Relaxed structures from a DFT study of interstitial Na at the perfect screw dislocation in ZnTe (F-43m)

They can include metastable forms and reference structures, such as a clean host or a free molecule. Learned potentials proposed many of the starting structures, and made any amorphous part.

The defect in the dipole's cell (NaTe288Zn288, charge -2, net moment 1 μB), relaxed in r2SCAN:
577
Lattice="22.9788 -21.1906 2.1604 22.2197 21.1906 -2.162 0 0 17.2967" pbc="T T T"
Zn 32.447 11.063 -0.969
Te 14.9 10.069 -0.886
Te 29.923 10.245 -0.777
Zn 17.413 10.922 -0.708
Te 17.421 13.552 -0.697
Zn 27.396 14.599 -0.652
Te 19.936 6.553 -0.586
Te 27.434 6.66 -0.604
Zn 22.425 7.472 -0.552
Te 22.421 10.12 -0.611
Zn 24.911 11.034 -0.634
Te 24.909 13.685 -0.575
Zn 19.896 14.492 -0.572
Te 19.888 17.13 -0.42
Zn 22.349 18.064 -0.373
Te 22.26 20.705 -0.066
Zn 17.644 0.362 0.025
Zn 43.987 0.399 -0.039
Te 15.202 -0.567 0.134
Te 6.101 3.156 0.352
Zn 30.256 -3.057 0.463
Zn 32.271 0.592 0.465
Zn 15.235 -3.181 0.557
Zn 38.733 3.8 0.622
Zn 8.55 4.105 0.639
Te 32.84 -7.484 0.819
Te 8.593 6.725 0.756
Zn 12.749 -6.669 0.988
Te 12.744 -4.037 0.981
Te 36.199 2.986 1.016
Te 11.121 10.143 0.999
Te 35.415 -4.073 1.136
Zn 11.129 7.499 1.111
Zn 33.728 7.481 1.072
Te 33.713 10.145 1.144
Zn 35.373 -6.689 1.156
Zn 35.843 0.318 1.191
Zn 13.644 10.97 1.247
Te 10.225 -7.476 1.283
Te 31.178 6.753 1.345
Te 13.684 2.939 1.398
Zn 31.152 4.135 1.443
Te 16.167 6.517 1.431
Zn 28.664 11.1 1.409
Zn 37.935 -3.203 1.452
Te 18.67 10.054 1.475
Te 26.175 10.18 1.521
Te 28.671 13.748 1.483
Zn 16.17 14.428 1.46
Zn 7.665 -3.08 1.562
Zn 16.175 3.858 1.617
Te 23.687 6.611 1.621
Zn 18.668 7.41 1.557
Zn 26.175 7.529 1.557
Zn 21.158 10.977 1.55
Te 21.159 13.622 1.589
Zn 23.641 14.542 1.604
Te 5.158 -3.938 1.677
Te 28.707 3.116 1.707
Te 21.23 3.036 1.787
Zn 23.707 3.964 1.784
Te 23.621 17.191 1.764
Te 7.422 -0.411 1.981
Zn 40.258 0.312 2.079
Zn 21.347 0.4 2.125
Zn 2.479 0.464 2.095
Zn 28.709 0.451 2.069
Te 37.937 -0.751 2.213
Te 18.893 -0.531 2.209
Te 26.256 -0.449 2.152
Zn 13.816 0.309 2.194
Te 21.601 -18.156 2.517
Zn 24.064 -17.218 2.482
Te 23.979 -4.005 2.491
Zn 18.97 -3.171 2.517
Zn 26.467 -3.08 2.514
Zn 9.682 0.698 2.451
Zn 4.827 4.04 2.53
Te 24.058 -14.571 2.655
Zn 26.54 -13.645 2.701
Te 26.556 -10.999 2.746
Zn 21.515 -10.215 2.732
Te 21.52 -7.565 2.69
Zn 24.01 -6.648 2.661
Te 16.494 -4.08 2.71
Te 31.623 -3.881 2.705
Te 40.043 2.941 2.709
Zn 19.007 -13.79 2.752
Te 19.025 -11.13 2.825
Te 29.071 -7.436 2.776
Zn 16.508 -6.72 2.834
Te 9.864 3.258 2.83
Te 16.517 -14.702 2.909
Zn 29.053 -10.08 2.866
Zn 31.591 -6.533 2.925
Zn 14.009 -10.221 3.067
Te 14.007 -7.574 3.114
Zn 32.176 0.735 3.067
Zn 11.504 -3.088 3.176
Zn 34.185 -3.083 3.234
Zn 34.972 3.973 3.201
Te 34.97 6.627 3.224
Te 12.395 6.579 3.331
Zn 32.449 11.051 3.342
Te 36.63 -7.59 3.355
Te 11.646 -0.494 3.434
Te 34.434 -0.458 3.43
Zn 12.44 3.928 3.448
Te 14.904 10.069 3.443
Zn 8.963 -6.57 3.487
Zn 29.92 7.585 3.54
Te 29.927 10.229 3.543
Te 32.417 3.292 3.566
Zn 14.915 7.425 3.555
Zn 17.413 10.93 3.623
Te 17.421 13.562 3.64
Te 39.155 -4.155 3.676
Te 8.975 -3.911 3.653
Te 19.94 6.55 3.743
Te 27.435 6.663 3.711
Te 22.424 10.117 3.716
Zn 24.913 11.033 3.696
Zn 27.397 14.6 3.673
Te 17.479 2.986 3.842
Zn 27.444 4.013 3.844
Zn 22.429 7.468 3.778
Te 24.911 13.683 3.752
Zn 19.896 14.497 3.755
Zn 41.587 -3.18 3.917
Zn 3.875 -3.076 3.881
Zn 19.963 3.903 3.924
Te 19.883 17.136 3.906
Te 24.963 3.092 3.962
Zn 22.347 18.063 3.952
Te 41.536 -0.544 4.235
Te 3.742 -0.431 4.215
Te 30.067 -0.385 4.22
Zn 6.169 0.543 4.201
Te 22.569 -0.493 4.321
Zn 43.965 0.392 4.296
Zn 25.014 0.453 4.273
Te 22.267 20.705 4.255
Zn 17.652 0.361 4.354
Te 15.207 -0.567 4.461
Te 25.345 -18.092 4.616
Zn 22.708 -3.131 4.626
Zn 20.286 -17.301 4.726
Te 20.229 -4.05 4.692
Te 27.775 -3.928 4.712
Te 6.104 3.158 4.676
Zn 22.775 -13.718 4.829
Te 25.292 -7.497 4.836
Zn 20.256 -6.695 4.849
Zn 30.287 -3.013 4.768
Te 20.292 -14.643 4.889
Te 27.811 -14.512 4.863
Te 22.79 -11.067 4.889
Zn 25.281 -10.144 4.899
Zn 27.791 -6.574 4.908
Zn 15.236 -3.182 4.881
Zn 17.768 -10.245 5.004
Te 17.768 -7.597 4.986
Zn 38.704 3.809 4.957
Zn 8.553 4.108 4.963
Zn 15.271 -13.771 5.11
Zn 30.297 -13.6 5.053
Te 30.315 -10.965 5.052
Te 32.84 -7.482 5.142
Te 8.596 6.729 5.08
Te 15.27 -11.114 5.199
Zn 32.836 -10.125 5.273
Zn 12.749 -6.673 5.31
Te 12.745 -4.039 5.304
Te 11.123 10.152 5.324
Te 35.386 -4.029 5.449
Te 36.156 3.046 5.353
Zn 11.131 7.506 5.435
Zn 33.703 7.518 5.425
Zn 35.362 -6.655 5.47
Zn 35.768 0.4 5.541
Te 33.706 10.171 5.477
Te 10.226 -7.484 5.601
Zn 13.644 10.987 5.566
Te 13.685 2.941 5.722
Te 31.175 6.728 5.677
Zn 28.669 11.097 5.727
Zn 37.905 -3.152 5.766
Zn 31.147 4.086 5.777
Te 16.168 6.519 5.758
Te 18.672 10.055 5.801
Te 26.182 10.172 5.846
Te 28.675 13.745 5.804
Zn 16.164 14.471 5.785
Zn 7.666 -3.079 5.886
Zn 16.176 3.859 5.942
Te 23.695 6.608 5.949
Zn 18.67 7.41 5.882
Zn 26.187 7.518 5.886
Zn 21.16 10.978 5.875
Te 21.161 13.624 5.914
Zn 23.642 14.543 5.93
Te 5.159 -3.938 6.002
Te 28.682 3.151 6.019
Te 21.243 3.035 6.119
Zn 23.725 3.96 6.118
Te 23.621 17.192 6.089
Te 7.421 -0.41 6.308
Zn 28.729 0.515 6.289
Te 26.276 -0.438 6.435
Zn 40.192 0.312 6.399
Zn 2.485 0.465 6.418
Te 18.9 -0.529 6.543
Zn 13.818 0.31 6.518
Zn 21.356 0.4 6.47
Te 37.848 -0.713 6.59
Te 21.597 -18.159 6.843
Zn 24.061 -17.22 6.805
Te 23.983 -4 6.81
Zn 18.973 -3.17 6.844
Zn 26.471 -3.07 6.826
Zn 9.681 0.699 6.777
Zn 4.831 4.043 6.853
Te 24.056 -14.573 6.978
Zn 26.538 -13.646 7.024
Te 21.521 -7.563 7.012
Zn 24.011 -6.645 6.981
Te 16.496 -4.078 7.035
Te 31.612 -3.89 7.028
Te 40.031 2.944 7.029
Zn 19.005 -13.789 7.076
Te 19.025 -11.128 7.148
Te 26.555 -11.002 7.069
Zn 21.515 -10.213 7.055
Te 29.068 -7.44 7.1
Te 16.512 -14.694 7.235
Zn 29.052 -10.082 7.187
Zn 16.509 -6.717 7.16
Zn 31.586 -6.535 7.247
Te 9.864 3.259 7.155
Zn 14.009 -10.217 7.394
Te 14.008 -7.57 7.439
Zn 11.506 -3.088 7.498
Zn 34.156 -3.032 7.557
Zn 34.894 3.983 7.558
Te 34.956 6.636 7.556
Te 36.63 -7.569 7.666
Te 34.21 -0.404 7.667
Te 12.395 6.582 7.654
Zn 32.446 11.069 7.675
Zn 8.967 -6.573 7.806
Te 11.646 -0.494 7.757
Zn 12.44 3.93 7.771
Te 14.9 10.079 7.764
Te 32.379 3.213 7.89
Zn 14.913 7.434 7.878
Zn 29.923 7.593 7.86
Te 29.929 10.236 7.866
Zn 17.41 10.938 7.942
Te 39.132 -4.104 8.014
Te 8.978 -3.913 7.974
Te 27.446 6.655 8.045
Te 22.428 10.117 8.039
Zn 24.919 11.031 8.017
Te 17.416 13.572 7.953
Zn 27.403 14.595 7.996
Te 19.943 6.55 8.065
Zn 22.432 7.469 8.101
Te 24.915 13.682 8.074
Zn 19.895 14.498 8.077
Zn 41.582 -3.173 8.242
Zn 3.875 -3.076 8.206
Te 17.481 2.988 8.166
Zn 19.965 3.905 8.246
Zn 27.477 4 8.212
Te 19.882 17.139 8.225
Te 24.99 3.088 8.299
Zn 22.347 18.067 8.275
Te 29.855 -0.488 8.472
Te 41.541 -0.528 8.537
Te 3.738 -0.431 8.543
Zn 6.166 0.543 8.527
Zn 25.088 0.446 8.604
Zn 43.976 0.399 8.608
Te 22.251 20.708 8.583
Te 22.619 -0.485 8.651
Zn 17.651 0.363 8.68
Te 15.207 -0.564 8.786
Te 25.35 -18.09 8.937
Zn 32.149 0.711 8.894
Zn 20.279 -17.302 9.046
Te 20.239 -4.045 9.017
Te 27.734 -3.966 9.036
Zn 22.721 -3.124 8.951
Te 6.103 3.158 9.001
Zn 30.238 -3.064 9.08
Te 20.289 -14.644 9.212
Te 27.813 -14.509 9.186
Zn 22.773 -13.722 9.152
Te 22.785 -11.072 9.212
Zn 25.275 -10.155 9.222
Te 25.276 -7.511 9.16
Zn 20.261 -6.69 9.173
Zn 27.771 -6.601 9.231
Zn 15.238 -3.179 9.206
Zn 17.769 -10.242 9.327
Te 17.772 -7.594 9.309
Zn 38.687 3.798 9.271
Zn 8.551 4.108 9.287
Zn 15.26 -13.771 9.438
Zn 30.299 -13.595 9.377
Te 30.317 -10.959 9.376
Te 8.595 6.729 9.403
Te 15.269 -11.112 9.524
Te 32.844 -7.469 9.468
Zn 32.838 -10.114 9.598
Zn 12.751 -6.666 9.635
Te 12.747 -4.034 9.629
Te 36.141 3.013 9.648
Te 11.122 10.153 9.647
Zn 35.621 0.336 9.74
Zn 35.37 -6.647 9.786
Te 35.394 -4.015 9.757
Zn 11.13 7.507 9.758
Zn 33.713 7.54 9.753
Te 33.712 10.19 9.806
Te 10.226 -7.471 9.928
Zn 13.641 10.994 9.89
Te 13.684 2.941 10.045
Te 31.181 6.776 10.01
Zn 31.209 4.149 10.073
Te 16.167 6.52 10.077
Te 18.673 10.055 10.116
Zn 28.673 11.092 10.057
Te 28.676 13.742 10.132
Zn 16.152 14.464 10.095
Zn 37.894 -3.156 10.164
Zn 7.669 -3.082 10.209
Zn 18.669 7.411 10.202
Zn 26.189 7.524 10.207
Te 26.183 10.175 10.171
Zn 21.161 10.978 10.195
Te 21.162 13.624 10.233
Zn 23.645 14.543 10.25
Te 5.163 -3.942 10.324
Zn 16.175 3.86 10.263
Te 23.698 6.609 10.272
Te 21.243 3.037 10.44
Te 28.757 3.118 10.36
Zn 23.724 3.96 10.437
Te 23.625 17.191 10.408
Te 7.424 -0.412 10.629
Te 37.905 -0.564 10.722
Zn 28.796 0.448 10.673
Zn 40.322 0.388 10.732
Zn 2.474 0.465 10.743
Te 26.313 -0.438 10.81
Zn 13.816 0.31 10.842
Zn 21.367 0.401 10.783
Te 18.908 -0.526 10.863
Zn 24.069 -17.215 11.125
Te 23.986 -3.998 11.138
Zn 9.682 0.699 11.099
Te 21.605 -18.152 11.157
Zn 18.978 -3.166 11.166
Zn 26.475 -3.069 11.16
Zn 32.206 0.86 11.237
Zn 4.827 4.041 11.178
Te 24.06 -14.569 11.3
Zn 26.542 -13.643 11.347
Te 21.523 -7.561 11.337
Zn 24.013 -6.643 11.308
Te 31.602 -3.878 11.348
Te 40.063 2.992 11.344
Zn 19.002 -13.789 11.398
Te 26.557 -10.999 11.392
Zn 21.516 -10.212 11.379
Te 29.068 -7.437 11.422
Te 16.501 -4.073 11.358
Te 19.026 -11.127 11.471
Zn 29.054 -10.08 11.513
Zn 16.514 -6.711 11.483
Te 9.863 3.259 11.479
Te 16.51 -14.699 11.555
Zn 31.584 -6.527 11.574
Zn 14.016 -10.205 11.718
Te 14.012 -7.56 11.763
Zn 11.506 -3.087 11.824
Zn 34.158 -3.093 11.879
Zn 35.019 4.021 11.873
Te 34.988 6.665 11.876
Te 36.616 -7.558 11.995
Te 12.394 6.581 11.977
Zn 32.448 11.064 12.009
Zn 8.966 -6.571 12.137
Te 11.646 -0.493 12.083
Te 34.398 -0.482 12.073
Zn 12.439 3.93 12.094
Te 14.9 10.075 12.082
Zn 14.913 7.43 12.198
Zn 29.924 7.587 12.202
Te 29.929 10.232 12.202
Te 39.133 -4.103 12.338
Te 8.977 -3.911 12.301
Te 32.458 3.356 12.261
Zn 17.411 10.932 12.257
Zn 24.915 11.033 12.341
Te 17.419 13.565 12.26
Zn 27.399 14.598 12.318
Te 19.94 6.551 12.387
Te 27.444 6.656 12.366
Zn 22.429 7.47 12.42
Te 22.425 10.118 12.361
Te 24.912 13.683 12.398
Zn 19.896 14.498 12.395
Zn 3.878 -3.076 12.526
Te 17.479 2.988 12.487
Zn 27.479 4.001 12.49
Te 19.888 17.138 12.54
Zn 41.59 -3.168 12.557
Te 24.989 3.092 12.616
Zn 19.963 3.905 12.566
Zn 22.352 18.065 12.594
Zn 6.168 0.543 12.847
Te 41.519 -0.535 12.89
Te 3.741 -0.431 12.861
Te 30.155 -0.351 12.885
Zn 43.958 0.402 12.942
Zn 25.062 0.452 12.929
Te 22.265 20.707 12.896
Te 22.605 -0.485 12.976
Zn 17.652 0.362 12.999
Te 15.207 -0.565 13.108
Zn 36.752 0.166 13.082
Te 25.345 -18.09 13.262
Te 20.239 -4.042 13.342
Zn 22.72 -3.124 13.275
Te 6.102 3.157 13.324
Zn 20.312 -17.276 13.361
Te 27.779 -3.921 13.359
Zn 30.283 -2.979 13.413
Te 20.303 -14.624 13.533
Te 27.811 -14.512 13.511
Zn 22.786 -13.707 13.475
Te 22.796 -11.058 13.536
Zn 25.286 -10.137 13.546
Te 25.295 -7.49 13.484
Zn 20.264 -6.687 13.497
Zn 15.238 -3.18 13.53
Te 17.776 -7.587 13.634
Zn 27.794 -6.567 13.554
Zn 38.725 3.85 13.605
Zn 8.55 4.106 13.612
Zn 30.297 -13.599 13.701
Te 30.315 -10.964 13.701
Zn 17.778 -10.233 13.651
Te 8.593 6.726 13.728
Zn 15.286 -13.749 13.759
Te 15.28 -11.095 13.847
Te 32.837 -7.475 13.791
Zn 32.835 -10.119 13.923
Te 36.266 2.901 13.873
Zn 12.752 -6.668 13.962
Te 12.747 -4.035 13.954
Te 11.12 10.146 13.971
Zn 35.357 -6.635 14.125
Te 35.369 -4.011 14.121
Zn 11.128 7.502 14.083
Zn 33.725 7.512 14.085
Te 33.712 10.166 14.135
Zn 13.642 10.977 14.212
Te 10.226 -7.474 14.258
Na 32.739 0.902 14.349
Te 13.682 2.94 14.368
Te 16.165 6.519 14.4
Te 31.185 6.746 14.353
Te 18.669 10.057 14.438
Zn 28.664 11.102 14.378
Zn 16.167 14.421 14.421
Zn 37.906 -3.164 14.481
Zn 7.666 -3.08 14.534
Zn 31.168 4.117 14.472
Zn 18.667 7.412 14.524
Zn 26.182 7.52 14.528
Te 26.178 10.174 14.494
Zn 21.157 10.979 14.518
Te 28.672 13.75 14.455
Te 5.16 -3.94 14.648
Zn 16.172 3.86 14.586
Te 23.691 6.611 14.594
Te 21.158 13.625 14.556
Zn 23.64 14.544 14.574
Te 28.707 3.15 14.685
Te 23.621 17.193 14.733
Te 21.24 3.038 14.761
Zn 23.721 3.964 14.754
Te 7.419 -0.412 14.954
Zn 28.785 0.502 14.953
Te 26.324 -0.434 15.11
Zn 40.201 0.273 15.099
Zn 21.355 0.402 15.108
Zn 2.484 0.466 15.062
Te 37.813 -0.686 15.227
Te 18.9 -0.528 15.186
Zn 13.814 0.31 15.164
Zn 9.678 0.698 15.424
Te 21.597 -18.152 15.486
Zn 24.063 -17.218 15.453
Te 23.992 -3.993 15.461
Zn 18.974 -3.168 15.491
Zn 26.483 -3.071 15.478
Zn 4.827 4.041 15.502
Te 24.057 -14.571 15.625
Zn 24.019 -6.639 15.631
Zn 19.025 -13.773 15.727
Zn 26.539 -13.646 15.672
Te 26.554 -11.001 15.716
Zn 21.524 -10.204 15.705
Te 21.528 -7.555 15.661
Te 29.064 -7.44 15.748
Te 16.498 -4.077 15.683
Te 31.594 -3.889 15.684
Te 40.044 2.936 15.672
Te 19.035 -11.116 15.797
Zn 29.05 -10.083 15.836
Zn 16.511 -6.716 15.809
Te 9.862 3.257 15.803
Te 16.535 -14.67 15.88
Zn 31.58 -6.537 15.898
Zn 14.014 -10.215 16.045
Te 14.01 -7.569 16.089
Zn 11.504 -3.087 16.148
Zn 34.992 3.842 16.146
Te 34.981 6.535 16.175
Te 36.625 -7.581 16.313
Zn 34.131 -3.092 16.284
Te 12.393 6.577 16.302
Te 11.643 -0.493 16.405
Zn 12.439 3.927 16.42
Zn 8.964 -6.569 16.461
Te 34.292 -0.495 16.536
Zn 14.913 7.426 16.525
Zn 29.907 7.607 16.514
Te 39.168 -4.16 16.637
Te 8.976 -3.91 16.625
Te 32.425 3.15 16.593
Te 17.476 2.988 16.81
Zn 27.453 4.007 16.847
Zn 41.602 -3.182 16.887
Zn 3.875 -3.076 16.851
Te 24.972 3.092 16.94
Zn 19.958 3.908 16.888
Te 41.563 -0.548 17.201
Te 3.737 -0.431 17.187
Te 29.921 -0.447 17.224
Zn 6.165 0.542 17.173
Zn 25.067 0.452 17.238
Te 22.605 -0.487 17.291
Te 25.346 -18.09 17.587
Zn 22.718 -3.127 17.598
Zn 20.285 -17.304 17.698
Te 20.237 -4.047 17.665
Te 27.747 -3.954 17.691
Te 27.81 -14.511 17.835
Zn 22.777 -13.72 17.802
Te 25.282 -7.506 17.81
Zn 20.259 -6.693 17.822
Te 20.296 -14.645 17.862
Te 22.789 -11.07 17.862
Zn 25.279 -10.151 17.871
Zn 27.778 -6.593 17.882
Zn 30.296 -13.6 18.026
Te 30.312 -10.965 18.025
Zn 17.766 -10.249 17.977
Te 17.77 -7.599 17.959
Zn 15.263 -13.789 18.084
Te 15.267 -11.127 18.172
Zn 32.833 -10.126 18.247
